the reaction CCCC(CF2)O* → CCCC(CF)O* + F* on Al-terminated θ-CuAl2(001) / harmonic transition-state theory on optB88-vdW//rev-vdW-DF2 (remark: the same calculation in rev-vdW-DF2 missed its lab check on barriers; the surface itself rearranges) / log10 of the reverse rate coefficient in s⁻¹ per surface site at 300 °C, for unit coverages of the reacting species -5.9
SiH2(NHtBu)2 adsorbed on hydroxylated monoclinic HfO2(-111), with 2.3 terminal OH, 2.3 bridging OH and 2.3 H2O per nm², coverage 0.76 per nm², intact / r²SCAN+rVV10 / energy cost of deforming the surface to its adsorbed geometry 0.20 eV / distortion energy of the adsorbate, E_dist,ads 0.18 eV / interaction energy of the strained adsorbate and surface in the distortion/interaction analysis -1.60 eV / non-local dispersion part of the adsorption energy -0.64 eV
substitutional Si on the Mo site in freestanding 2H-MoS2 monolayer / hybrid DFT (HSE06) (remark: such values missed their lab check) / E(0/+) - E_VBM 0.13 eV / E_CBM - E(0/+) 2.10 eV / defect level ε(+1/0) with respect to the vacuum level -6.25 eV / E(-/0) - E_VBM 1.26 eV / E_CBM - E(-/0) 0.96 eV / defect level ε(0/-1) with respect to the vacuum level -5.12 eV
adsorbed CH3C(O)O on Rh(211) / RPBE//rev-vdW-DF2 (remark: the same calculation in rev-vdW-DF2 missed its lab check) / formation energy E_f with respect to gaseous CH4, H2O and H2 1.93 eV
hafnium nitride in Fm-3m, Co at the Hf position (Co(Hf)) / PBEsol on r²SCAN geometries (remark: not checked against measurements) / heat of solution of cobalt (references: bulk Co and bulk Hf) 3.84 eV
Si-N bond breaking by H2O (aqueous, Si3N4 cluster model Si(NH2)3-NH2), 3 further explicit waters, in pure water, associative path / ωB97M-V/C-PCM//B3LYP-D4 (remark: this method missed its lab check) / G_rel of the reactant complex (RC) at 25 °C, with the infinitely separated reactants set to zero 20.9 kJ/mol / ΔG_TS1 relative to the sum of the isolated reactants (Si–O bond making, T = 25 °C) 78.3 kJ/mol / Gibbs free energy of the first intermediate (adduct) relative to the separated reactants at 25 °C 10.2 kJ/mol / second-intermediate free energy referenced to the free reactants (adduct, 25 °C) 4.6 kJ/mol / Gibbs energy at 25 °C of the second transition state, where the silicon–nitrogen bond breaks, referenced to infinitely separated reactants 5.9 kJ/mol / Gibbs energy ΔG of the post-reactive complex relative to the reactants at infinite separation (25 °C) -47.4 kJ/mol
two-atom system of uncharged Ne and I in free space, lowest electronic state found, relative to the separate atoms / scalar-relativistic r²SCAN (remark: not checked against measurements) / interatomic potential at 1.1 Å 57.74 eV / interatomic potential at 1.2 Å 37.43 eV / interatomic potential at 1.3 Å 24.93 eV / interatomic potential at 1.4 Å 17.04 eV / interatomic potential at 1.5 Å 11.90 eV / interatomic potential at 1.6 Å 8.415 eV
sixth transition state in the aqueous cleavage of the Si-O bond of SiF3-OPO(OH)2 (a cluster model of phosphosilicate glass) by HF2⁻, 3 further explicit waters, etchant at 1 mol/L, associative path; at this point: Si-O breaks / B3LYP-D4/C-PCM / Si–O_LG distance (LG: leaving group) 3.189 Å / imaginary frequency magnitude 53 cm-1
wz-AlN:Zn,Si with 8.33% Zn and 8.33% Si as percentages of all cation sites, (0001) film at 0% biaxial strain, one quasi-random Al40Zn4Si4N48 cell, uniform polarization reversal through the layered hexagonal structure / r²SCAN+rVV10 / transition-state cell volume normalized per cation site 18.60 Å3 / axial ratio c/a at the transition state 1.441 / calculated electronic band gap (at the transition state) 3.75 eV
clean (10-10)-oriented AlN surface, O atom (in ClMoO2; bonded to Mo) of reacted MoO2Cl2 (split into ClMoO2 (on Al and N) and Cl (on Al)), coverage 1.08 per nm² / r²SCAN ΔSCF on r²SCAN+rVV10 geometries (remark: not checked against measurements; other products may be lower) / O 1s BE shift (reference: O attached to Mo in MoO2Cl2 vapor) -3.15 eV / O 1s CLS in the initial-state approximation, relative to O bonded to Mo in isolated MoO2Cl2 molecules -1.44 eV / screening term in ΔEB(O 1s) relative to Mo-bound O in MoO2Cl2(g) -1.71 eV
gaseous Mo(NtBu)Me2, name: (tert-butylimido)dimethylmolybdenum / ωB97M-V//ωB97X-D3(BJ) / energy change of the cation on relaxation from the neutral geometry -1.35 eV
methylated amorphous SiO2 as a model for SiOCH, with 2.8 Si–CH3 nm⁻² and 1.4 OH nm⁻², reaction OH* + Si(OH)(OtBu)3 → C12H27O4Si* + H2O (Si(OH)(OtBu)3 = tris(tert-butoxy)(hydroxy)silane), 1.45 nm² cell / r²SCAN+rVV10 (remark: one patch of a glass that a learned potential made; the slab may have a lower form) / interatomic distance across the newly formed Si–O bond in the relaxed product 1.61 Å
H-passivated Si(001)-2×1, band of the rock of GeH2 bonded to two Si (one mode per cell) at the reacting site before the step H* + H* → H2(g) (with one atom from each of two neighbouring top atoms that aren't dimerised (GeH-H and GeH-H); each site atom also has an outer H), 2.4 nm² cell / r²SCAN+rVV10 (remark: not checked against measurements; this method's intensities are noisy on Si and Ge, and weak ones by twofold or more; less sure, as it couples to atoms that were held) / infrared intensity per cell for polarization perpendicular to the surface 0.1 km/mol
gaseous SnCl2Br, name: bromodichlorotin / PBE0-D3(BJ)//ωB97X-D3(BJ) (remark: not checked against measurements) / first vertical ionization energy 9.39 eV / adiabatic ionization energy 8.54 eV / vertical EA 3.23 eV / adiabatic electron affinity EA_ad 3.96 eV / anion vertical detachment energy 4.37 eV
two-atom system of uncharged He and Rb in free space, lowest electronic state found, classical scattering by the repulsive part of the potential, by centre-of-mass energy / scalar-relativistic CCSD(T) (remark: not checked against measurements) / momentum transfer cross-section σmt at a collision energy of 100 eV 1.69 Å² / momentum transfer cross-section σmt at a collision energy of 300 eV 0.793 Å² / momentum transfer cross-section σmt at a collision energy of 1000 eV 0.288 Å² / momentum transfer cross-section σmt at a collision energy of 3000 eV 0.0998 Å²
regular Ga-O bond near the interface of Al2O3 on Ga-terminated GaAs(001), 0.6 Å into the amorphous Al2O3 from interface 1, the upper cation-terminated (001) face of GaAs against Al2O3, total charge 0, reaction: Ga-O + H2 → Ga-H + H-O / RPBE (remark: one path at one site in one model; not checked against measurements) / Ea (forward) 0.96 eV / reverse barrier 0.33 eV / reaction energy 0.64 eV
B1-phase Al0.67Sc0.33N with Gd occupying 8.33% of cation sites, stress-free, one quasi-random Al28Sc16Gd4N48 cell / HSE06 on r²SCAN+rVV10 geometries (remark: not checked against measurements; 4f levels left out) / valence-band-edge shift from the wurtzite phase, referenced to the anions 1.02 eV / ΔCBM vs. wurtzite, anion alignment -1.19 eV
4H-silicon carbide, Si-on-C antisite adjacent to a C self-interstitial (Si(C)–C(i)), 4H polytype, charge 0, C1 symmetry, local vibrational mode: the 3rd highest of 3, mostly of atoms other than the defect's C, in a phonon gap / DFT (r2SCAN) (remark: its lab check passed, but had no case like this) / change in harmonic wavenumber when one silicon-28 atom 1.85 Å from the defect's carbon is replaced by silicon-30 -9.9 cm-1
cubic indium oxide, missing O atom adjacent to interstitial H (v(O)–H(i)), net spin 0 μB at charge +3 and 1 μB at charge +2 / hybrid DFT (HSE06) (remark: one charge is never the lowest (negative U); the pair isn't bound at some charges; the host also self-traps holes; such barriers missed their lab check, and real ones can be far lower) / height of the crossing point above the initial-state minimum in the configuration coordinate diagram, hole capture at q = +2 0.84 eV
aluminum chloride in C2/m / rev-vdW-DF2 (remark: not checked against measurements) / Gibbs free energy of formation at 200 °C from solid Al and Cl2 gas at 1 bar (harmonic approximation) -1.388 eV per atom / Gibbs free energy of formation at 300 °C from solid Al and Cl2 gas at 1 bar (harmonic approximation) -1.325 eV per atom / Gibbs free energy of formation at 400 °C from solid Al and Cl2 gas at 1 bar (harmonic approximation) -1.263 eV per atom
an O vacancy near the interface of amorphous HfO2 on amorphous InGaZnO4, 6.5 Å into the amorphous InGaZnO4 from interface 2, at a site bonded to 1 Ga + 1 In + 1 Zn, Fermi level at the VBM of amorphous InGaZnO4, against O2 molecules / HISS (remark: one site in one model; a nearby site is lower; a lower state of another sort isn't counted; a lower structure may be missing; not checked against measurements) / formation energy for a defect charge of +2 -1.23 eV
a-In-Ga-O (cation ratio In:Ga = 3:1), In atom (bonded to 6 O; to 5 O without the defect; 3.04 Å from the defect) at an O vacancy holding two H (charge +2; as one H on metal and a hydroxyl; the missing O was bonded to 1 In and 2 Ga; nearest metals In at 1.8 Å, Ga at 1.8 Å, Ga at 2.7 Å, Ga at 2.9 Å and Ga at 3.5 Å) / LAK on r²SCAN geometries (remark: such values missed their lab check, which had only other elements; a learned potential made the glass; the sign means little, as η is near 1) / ¹¹⁵In NMR quadrupolar coupling parameter C_Q 184 MHz
adsorbate-free W(110) surface, ordered monolayer of the carboxylic acid C12H24O2 (R-COOH → RCOO* + ½ H2, R = undecyl) / r²SCAN+rVV10 on rev-vdW-DF2 geometries (remark: not checked against measurements; a small difference, which magnifies errors) / ΔE_rxn per additional molecule for a coverage change from 4.04 to 4.72 nm⁻² (exothermic if negative) -3.5 eV
BN in F-43m, interstitial P, charge +1 / PBEsol (partly with r²SCAN force constants) + T-matrix (remark: not checked against measurements; the defect's scattering is probably a little low; a weak resonance can come from the cell's size) / phonon frequency at the scattering resonance 5.4 THz